Simulation summary

compound & symmetry & method & volume per atom [Å^3/atom] \\
\hline
BaHgPF & P4/nmm & r2SCAN meta-GGA & 22.5 \\
CsMgAuTe2 & I-4m2 & r²SCAN+rVV10 & 32.0 \\
CsCu2ICl2 & P21/m & r²SCAN+rVV10 & 27.5 \\
Ti2NbCu & Fm-3m & r2SCAN meta-GGA & 15.5 \\
Hg3(SO4)S2 & R3m & rev-vdW-DF2 & 23.9 \\
Rb2LiAlH6 & R-3m & r²SCAN+rVV10 & 13.2 \\
Y3CdC & Pm-3m & r²SCAN+rVV10 & 23.8 \\
CsLa2CuTeS3 & Cmcm & r2SCAN meta-GGA & 30.1 \\